- NiAl (Pm-3m), interstitial I, another low site, I takes a site of Al and pushes that atom out, I next to 8 Ni and 7 Al, one Al atom moved from its own site to a site of Ni, host Ni displaced off the lattice sites, 0.19 Å from the nearest ideal Al site: r2SCAN meta-GGA vibrational energy ħω of I in the fixed host (lowest of three modes) 15 meV, vibrational energy ħω of I in the fixed host (middle of three modes) 15 meV, vibrational energy ħω of I in the fixed host (highest of three modes) 17 meV
- RuSi (Pm$\bar{3}$m), I hopping between interstitial positions, in its equilibrium configuration I kicks out a host Si and occupies its site, at the rate-limiting transition state for 3D diffusion, I coordinated by 6 Si and 6 Ru, host Si displaced off-lattice: r2SCAN meta-GGA vibrational energy ħω of I in the fixed host (lowest of three modes) 21 meV, vibrational energy ħω of I in the fixed host (middle of three modes) 27 meV, vibrational energy ħω of I in the fixed host (highest of three modes) 28 meV